First-principles data

Ga2O3 in the amorphous state, O atom (bonded to 2 Ga; 3.89 Å from the defect) at an O vacancy (charge +2; the missing O was bonded to 3 Ga; nearest metals Ga at 1.8 Å, Ga at 2.5 Å, Ga at 2.5 Å, Ga at 2.5 Å and Ga at 3.1 Å) by LAK on r²SCAN geometries (remark: such values missed their lab check; a learned potential made the glass; includes a lasting rearrangement of the glass) -> ¹⁷O NMR quadrupolar coupling parameter C_Q 4.51 MHz